Simulation summary

| compound | case | functional | remark | isotropic hyperfine coupling constant A_iso of the 115In nucleus with the most spin density, charge state +1 [MHz] |
|---|---|---|---|---|
| P-on-In defect near the interface of HfO2 on an In-terminated InP(001) substrate | 3.6 Å into the InP from interface 1, the upper cation-terminated (001) face of InP against HfO2, at a site bonded to 4 P | HSE06 | one site in one model; its depth differs with its charge; this method missed its lab check | 3601.5 |
| oxygen vacancy near the a-Al2O3/a-In3GaZn2O8 interface | layer: amorphous In3GaZn2O8, distance from interface 2: 0.6 Å, bonded atoms: 1 Al + 1 Ga + 1 In | HSE06 | one site in one model; this method missed its lab check | 3903.6 |
| O vacancy near the a-Al2O3/c-In2O3(001) (bixbyite) interface | 4.7 Å into the bixbyite In2O3 from interface 1, at a site bonded to 4 In | HSE06 | one site in one model; this method missed its lab check | 781.1 |
| oxygen vacancy near the a-Al2O3/a-InGaZnO4 interface | mixed Al/In coordination (2 Al, 1 In), 2.0 Å inside a-Al2O3 from interface 1 | HSE06 | one site in one model; this method missed its lab check | 3058.8 |